formula & space group & functional & remark & result \\
\hline
ZrRuAl3 & Pm-3m & r²SCAN & - & Zr 4d projected DOS at the Fermi level (states/eV per Zr atom) 0.65; Ru 4d projected DOS at the Fermi level (states/eV per Ru atom) 0.75; Al 3p projected DOS at the Fermi level (states/eV per Al atom) 0.15 \\
monoclinic RbCdFeBr$_5$ & No. 15 & r2SCAN+U+rVV10 & - & hull distance 58 meV atom⁻¹; ρ$_{calc}$ 4.20 g/cm^3 \\
Ce3NiSi3 & Imm2 & r²SCAN & - & theoretical bandgap 0.0 eV \\
cubic Mn$_6$Ga$_2$CN & No. 225 & r²SCAN & - & R(450 nm) 48 %; R(550 nm) 53 %; R(633 nm) 51 %; R(650 nm) 50 % \\
rhombohedral CaMn$_4$O$_8$ & No. 166 & r2SCAN+U & - & plasma frequency ω$_p$ 0.61 eV; r.m.s. Fermi speed 1.11 ×10⁵ m/s; resistivity–mean free path product (ρλ) 156 ×10⁻¹⁶ Ω m²; minimum plasma frequency 0.41 eV; largest principal value of ω$_p$ 0.69 eV; figure of merit ρλ along the optimal transport axis 129 ×10⁻¹⁶ Ω m² \\
orthorhombic Rb$_4$Au$_3$Cd & No. 25 & r²SCAN & - & worst-axis resistivity scaling figure of merit ρ$_0$ × λ 209 ×10⁻¹⁶ Ω m² \\
monoclinic CaY$_3$As$_4$ & No. 13 & r2SCAN+rVV10 & - & E$_{form}$ -1.6 eV per atom \\
monoclinic La$_5$Re$_2$O$_{12}$ & No. 12 & HSE & - & theoretical smallest valence-to-conduction band separation at the same k-point 1.24 eV \\
Tl2InPaS5 & Cmc21 & r2SCAN+rVV10 & - & E$_{form}$ -1.0 eV per atom \\
orthorhombic Fe$_{14}$CoSi & No. 65 & r²SCAN & - & plasma frequency ω$_p$ 4.43 eV; r.m.s. Fermi speed 4.06 ×10⁵ m/s; resistivity–mean free path product (ρλ) 12.8 ×10⁻¹⁶ Ω m²; minimum plasma frequency 4.35 eV; largest principal value of ω$_p$ 4.59 eV; figure of merit ρλ along the optimal transport axis 11.6 ×10⁻¹⁶ Ω m² \\
tetragonal CoNi$_4$Zn & No. 123 & r²SCAN & - & imaginary part of the interband dielectric function at 3 eV 11; imaginary part of the interband dielectric function at 5 eV 6.0 \\
rhombohedral ZnCr$_2$SnO$_6$ & No. 146 & r2SCAN+U & - & m$_e$* 1.70 mₑ \\
monoclinic C$_6$H$_{14}$N$_8$O$_4$ & No. 14 & r2SCAN+rVV10 & - & electron occupation of the 2p subshell per carbon atom 2.1; occupied C 2p band centre relative to the VBM -6.56 eV; electron occupation of the 1s subshell per hydrogen atom 0.5; occupied H 1s band centre relative to the VBM -8.64 eV; electron occupation of the 2p subshell per oxygen atom 4.7; occupied O 2p band centre relative to the VBM -4.23 eV \\
triclinic GdTa$_3$O$_9$ & No. 2 & HSE & - & theoretical bandgap 4.3 eV \\
NaFeF6 & P42nm & r2SCAN+U & - & mean Fe spin moment together with the spin it induces in its surroundings 3 μB \\
TiTaMo2 & Fm-3m & r²SCAN & metallic, and in good metals electrons carry most of the heat & Pugh ratio (K/G) 4.97; longitudinal wave speed c$_L$ 4.95 km s⁻¹; transverse elastic wave velocity v$_t$ 1.97 km s⁻¹; average acoustic velocity 2.24 km s⁻¹; Debye temperature 263 K; minimum lattice thermal conductivity 0.77 W/m-K \\
trigonal Ti$_3$Ir$_2$Zn & No. 164 & r²SCAN & - & N(E$_F$) 0.83 per eV per atom \\
monoclinic NaNi$_2$(SeO$_4$)$_2$(OH)·H$_2$O & No. 8 & r2SCAN+U & - & separation of the two highest valence bands in the VBM spin channel 0.07 eV \\
triclinic NbS$_2$I$_2$ & No. 2 & r2SCAN+rVV10 & - & m$_e$* 1.30 mₑ \\
monoclinic ScSbO$_4$ & No. 15 & r2SCAN shifted to the HSE06 gap & - & refractive index along the b axis at 589 nm 2.04; refractive index (589 nm, 53° from c) 2.05; refractive index at 589 nm for light polarized at 12° to a 2.11 \\
tetragonal Rh$_2$NiSb & No. 139 & r²SCAN & - & Rh 4d projected DOS at the Fermi level (states/eV per Rh atom) 0.57; Ni 3d projected DOS at the Fermi level (states/eV per Ni atom) 1.34; Sb 5s projected DOS at the Fermi level (states/eV per Sb atom) 0.018; Sb 5p projected DOS at the Fermi level (states/eV per Sb atom) 0.14 \\
V12CrGa3 & Pmmm & r²SCAN & - & zz component of the Cr electric-field-gradient tensor in its principal axis system -0.59 ×10²¹ V/m²; η of the EFG at Cr 0.66; Cr quadrupolar coupling magnitude 2.13 MHz; max. NQR freq. (Cr) 1.14 MHz \\
trigonal KLiBe$_2$As$_2$ & No. 164 & r²SCAN & - & E$_{form}$ -0.5 eV per atom \\
orthorhombic Ac$_2$PtZn$_3$ & No. 25 & r²SCAN & - & density of states at the Fermi level with spin-orbit coupling 0.64 per eV per atom \\